Computed values

We ran transition-state theory on r2SCAN+rVV10 (no better than guessing on published processes) on the initial uptake of tricarbonyl(trimethylenemethane)ruthenium after the inhibitor 1-hexyne (100 Pa; a full layer wherever it stays) on bare TiN(100) versus amorphous SiO<sub>2</sub> with 4.1 OH per nm² (10 Pa precursor partial pressure) (remark: this method missed its lab check on sticking probabilities; first steps on ideal surfaces, not a film's selectivity; one patch of a glass that a learned potential made; the reference surface relaxed to a lower form; the slab has a lower form; this approach missed its lab check on selectivity; uptake on TiN(100) is rough) and found that its log₁₀ of the uptake selectivity ratio, TiN(100) over SiO<sub>2</sub>, at 150 °C is -24.7.